Simulation summary

crystal	symmetry	case	theory	remark	result
amorphous Al2O3 with 7.2 OH/nm²	-	band of the O-H stretch of OH bonded to two Al (the higher in wavenumber of 2 such; one mode per cell), in-plane cell area of 1.1 nm²	r²SCAN+rVV10	such values missed their lab check in r2SCAN+rVV10; one small patch, and a learned potential made the glass	band position (harmonic approximation) 3866 cm^-1; band position with Morse anharmonic correction 3680 cm^-1; harmonic wavenumber after deuteration (H → D) 2816 cm^-1
AlSb (F-43m) with Sn on 3.12% of the Al sites (5.4×10²⁰ cm⁻³)	-	periodic array of neutral dopants, at the undoped r2SCAN+rVV10 lattice, no spin-orbit coupling	TASK on r²SCAN geometries	not checked against measurements	conduction-band velocity normalised to the undoped value, after correction for supercell folding, at the energy to which one electron per dopant would fill the band 0.97; unfolded conduction-band spectral weight at the Fermi level expected for one electron per dopant 78 %; Sn character of the CB (at E_F for 1 e⁻ per dopant) 4.2 %; fraction of the conduction band on the replaced host atom prior to doping, at the filling level for one electron per dopant 1.3 %
F-passivated 2×1 Si(100) surface with each dimer atom capped by a single F	-	one impact of a neutral 50 eV Ar atom, normal incidence, aimed 0.1 Å from the highest Si atom, on a line passing 0.59 Å from an F 1.5 Å above the top and 0.10 Å from an Si at the top, slab at 0 K	r²SCAN+rVV10 on r²SCAN geometries	not checked against measurements; one trajectory, not a mean	total-energy difference, final state (relaxed slab, departed species at rest) minus initial state (undisturbed slab, free projectile) 3.74 eV
clean (-111) surface of ZrO2 in the monoclinic phase	-	band of the Hf-Cl stretch of Cl bonded to Hf (one mode per cell) at the reacting site after the step HfCl3* → HfCl2* + Cl* (earlier: HfCl4 dissociates at its bond to Cl), in-plane cell area of 1.3 nm²	r²SCAN+rVV10	not checked against measurements; the product may have lower forms; less sure, as it couples to atoms that were held	per-cell infrared absorption intensity for light polarized normal to the surface 15 km/mol
H interstitial in amorphous In-Ga-O (In:Ga = 1:2)	-	mean over 8 sites with 1×In + 1×Ga around each	HSE06 hybrid DFT	a learned potential made the glass; probably too shallow; leaves out levels buried in the valence band	occupied Kohn-Sham level of H relative to the CBM, charge state -1 -2.39 eV
Rh	Fm-3m, cubic	isolated 2.96 nm thick (110) slab, at 300 K, for charge transport in the [001] direction in a slab of 22 atomic planes	r2SCAN meta-GGA	not checked against measurements; magnetic here, unlike the bulk, perhaps spuriously; functionals differ widely on its moments	ballistic-limit G/W (chemical potential shift Δμ = -0.2 eV) 57.0 G₀/nm; ballistic-limit G/W (chemical potential shift Δμ = -0.1 eV) 58.5 G₀/nm; ballistic-limit G/W (chemical potential shift Δμ = +0.1 eV) 60.2 G₀/nm; ballistic-limit G/W (chemical potential shift Δμ = +0.2 eV) 61.7 G₀/nm
H interstitial near the interfaces of HfO2 on SiO2 on Si(001)	-	SiO2/Si(001) interface 1 (upper Si face), 1.4 Å into the a-SiO2, bound to 2 Si in the +1 charge state and 1 Si in the -1 state	TASK	one site in one model; its rebonding leaves an atom further out short of a bond; the same calculation in HSE06 missed its lab check	0/-1 CTL with respect to the VBM of Si 0.71 eV
solid Cr(C7H5F3)(CO)3 (C7H5F3 has SMILES FC(F)(F)c1ccccc1)	-	P21/c molecular crystal with 4 formula units in the primitive unit cell	PBE0-D4//rev-vdW-DF2	the same calculation in rev-vdW-DF2 missed its lab check on differences between like compounds; melting and decomposition are ignored; this method overstates metal-organics' vapor pressures, on average over tenfold; a free molecule wasn't fully relaxed; a very soft mode may overstate the entropy and pressure	log10 of the vapor pressure in Pa at 25 °C 1.1; log10 of the vapor pressure in Pa at 75 °C 3.3; log10 of the vapor pressure in Pa at 125 °C 5.0; equilibrium sublimation temperature at p = 1 Torr 320 K
non-crystalline Ga-Zn oxide of metal composition Ga:Zn = 1:5	-	O atom (neighbours Ga at 1.81 Å (which has 4 O), Zn at 1.95 Å (4 O), Zn at 1.95 Å (4 O); 3.22 Å from the defect) at an O vacancy (charge 0; the missing O was bonded to 1 Ga and 3 Zn; nearest metals Zn at 1.4 Å, Zn at 1.8 Å, Zn at 1.9 Å, Ga at 3.0 Å and Zn at 3.4 Å)	r²SCAN ΔSCF	not checked against measurements; a learned potential made the glass; includes a lasting rearrangement of the glass	E_B(O 1s) − ⟨E_B(O 1s, defect-free film)⟩ -0.43 eV
non-crystalline Ga-Zn oxide of metal composition Ga:Zn = 1:2	-	O atom (neighbours Ga at 1.79 Å (which has 4 O), Zn at 1.87 Å (4 O), Zn at 1.93 Å (4 O)), pristine, quenched model 2, 1 eV broadening, energies calibrated against the measured ZnO peak	r²SCAN with half a core hole	not checked against measurements; a learned potential made the glass	σ_peak (O K-edge absorption, 1st of 2 peaks) 1.11 Mb; O K-edge XAS peak cross-section (peak 2 of 2) 0.47 Mb
Al(CH3CH(CH2)CH3)2(Me-amd) adsorbed on Al/Ru-terminated RuAl(110)	-	Me-amd: N,N'-dimethylacetamidinate	rev-vdW-DF2	-	minimum adsorbate–surface Al–Ru distance 2.61 Å; minimum Al-Al bond length between adsorbate and surface 2.71 Å; minimum adsorbate–surface C–Ru distance 2.52 Å; minimum adsorbate–surface H–Ru distance 1.98 Å; minimum adsorbate–surface N–Al distance 2.00 Å; minimum adsorbate–surface N–Ru distance 2.26 Å
S at the Σ3 (112)[1-10] symmetric tilt grain boundary (coherent twin) in bcc W	-	substituting for W, 2.71 solute atoms per nm²	PBEsol + Landauer transport	the same calculation in r2SCAN missed its lab check on pure metals' clean boundaries; may not be converged	impurity-induced excess boundary resistance (resistance × area) 0.269 fΩ m²; resistance-area product 1.23 fΩ m²; mean electron reflection probability 53.2 %; Landauer–Büttiker conductance per unit area 0.4314 ×10¹⁵ S/m²